DFT results

Crystal & Space group & System & Functional & Remark & Result \\
\hline
alpha-quartz silicon dioxide & - & oxygen divacancy (Va$_{\mathrm{O}}$–Va$_{\mathrm{O}}$), -1 charge state, S = 1/2, symmetry close to C2 & HSE06 & - & total oxygen spin population 0.24 electrons; total silicon spin population 0.76 electrons \\
wurtzite zinc(II) oxide & - & silicon–vacancy complex (Si$_{\mathrm{Zn}}$–Va$_{\mathrm{Zn}}$), +1 charge state, S = 1/2, symmetry close to C1 & r2SCAN on HSE06 geometries & - & total oxygen spin population 0.92 electrons; total silicon spin population 0.00 electrons; total zinc spin population 0.08 electrons \\
tetragonal STO & - & vacant titanium site (Va$_{\mathrm{Ti}}$), -3 charge state, S = 1/2, symmetry close to C1 & PBEsol on HSE06 geometries & this charge is never the stable one; some of the distortion may be the host's own & total oxygen spin population 1.04 electrons; total strontium spin population 0.00 electrons; total titanium spin population -0.04 electrons \\
m-zirconium dioxide & - & silicon-for-zirconium substitution (Si$_{\mathrm{Zr}}$), -1 charge state, S = 1/2, symmetry close to C1 & HSE06 & - & total oxygen spin population 0.34 electrons; total silicon spin population 0.61 electrons; total zirconium spin population 0.05 electrons \\
rutile titania & P4$_{2}$/mnm & vacant oxygen site (Va$_{\mathrm{O}}$), spin-1 center in the 0 charge state, symmetry close to C1 & HSE06 & - & total oxygen spin population 0.09 electrons; total titanium spin population 1.91 electrons \\
silicon-I & - & platinum–oxygen complex (Pt$_{\mathrm{Si}}$–O$_{\mathrm{i}}$), spin-1/2 center with charge +1, near-Cs symmetry & PBEsol on HSE06 geometries & probably depends on the cell's size & total oxygen spin population 0.01 electrons; total platinum spin population 0.12 electrons; total silicon spin population 0.88 electrons \\